monoclinic HfO2 (P21/c), N on O's site next to interstitial H, on the O site with 3 Hf neighbours at a mean 2.08 Å, net spin 1 μB at charge +3 and 0 μB at charge +2, in a metastable form at charge +2 / DFT-HSE06 (remark: one charge is never the lowest (negative U); it has rearranged away from the named sites; the pair isn't bound at some charges; the host also self-traps holes; such energies were too low in their lab check) / vertical emission energy for radiative capture of a hole by the defect in charge state +2 0.22 eV / E_abs for hole photoemission to the valence band from q = +3 (vertical) 3.26 eV
the reaction WCl5* + Al* → WCl4* + AlCl* on W(110) / RPBE//rev-vdW-DF2 (remark: only an estimate, as no saddle converged) / barrier height from the separately adsorbed reactants 0.08 eV
the gas-phase dissociative electron attachment e⁻ + MoHF5 → MoHF4⁻ + F / PBE0-D3(BJ)//ωB97X-D3(BJ) (remark: not checked against measurements) / thermochemical reaction threshold ΔE(0 K) 0.26 eV
gaseous Cu(C9H13N2)2 (C9H13N2 has SMILES C(=C1CCC[N-]1)C1=NCCC1), from the crystal with space group C2/c, 4 formula units per primitive cell / rev-vdW-DF2 / dipole moment magnitude 0.01 D / Cu-N bond length (avg.) 1.958 Å